Simulation summary

Calculations on a sheet of Sb2S3 [P21/m] (1 layer) with r²SCAN+D3(BJ) yield a mean NN distance of 2.510 angstrom, a thickness excluding van der Waals radii of 2.950 angstrom, a length of lattice vector a of 3.834 angstrom and a cell length b of 11.83 angstrom.

With r²SCAN+D3(BJ), we obtain for orthorhombic Nb5SeO [Cmmm, orthorhombic] a N(E) within ~0.4 eV of E_F of 0.665 states/eV per atom.

With BLYP, we obtain for the (010) surface of monoclinic BaLaAgS3 [P21/m, monoclinic] (thickness t = 6.4 Å) (remark: doubtful: it includes the strain energy of another functional's geometry) a surface energy σ of 0.62 J/m2.

With EAM (force field), we obtain for TaTi5Fe2 [P-4m2] (remark: doubtful: the cell and its end members may not have kept one structure) a Ta3Fe–Ti3Fe mixing energy (Pm-3n endmembers as reference) of 47.16 meV atom⁻¹.

With DFT (PBEsol), we obtain for tetragonal Mg2MnAu9 [P4/mmm, tetragonal] a N(E) within ~0.4 eV of E_F of 0.357 states/eV per atom, a spin polarization near the Fermi level of -20.93 % and a maximum atom-resolved spin moment of 4.179 μB.

With HSEsol, we obtain for the (001) surface of triclinic Mo2RuTe4 [P-1, triclinic] (thickness t = 14.1 Å) (remark: doubtful: it includes the strain energy of another functional's geometry) a surface energy σ of 0.31 J/m2.

With r²SCAN+D3(BJ)-ATM, we obtain for P substituting for S (site 3 of 6) in TiSn3S6Te2 [P3m1] (1 in 24) an energy of substitution of 1.79 eV.

Calculations on the (001) surface of monoclinic Pt7Ag5 [C2/m, monoclinic] (thickness t = 6.9 Å) with HSE06 hybrid DFT yield a work function of 5.38 eV.

Calculations on the (100) surface of Hf2TaNbO8 [Cmm2] (10.2 Å film) with HSE06 hybrid DFT (remark: doubtful: a label or description may not fit the structure that was computed) yield a work function of 3.92 eV.

With r2SCAN meta-GGA, we obtain for orthorhombic Hf2ZrTiSi8 [C222, orthorhombic] a length of lattice vector a of 8.531 angstrom, a cell length b of 8.828 angstrom and a lattice parameter c of 4.988 angstrom.

Calculations on a sheet of Hf5SSe9 [Cm] (2 layers) with r²SCAN+D3(BJ) yield a mean NN distance of 2.635 angstrom, a thickness excluding van der Waals radii of 9.377 angstrom and an average spacing between adjacent layers of 6.202 angstrom.

Calculations on the (100) surface of tetragonal CaPt2GeSi [P4/nmm, tetragonal] (thickness t = 12.7 Å) with vdW-DF3-opt2 yield a N(E) within ~0.2 eV of E_F of 0.367 states/eV per atom.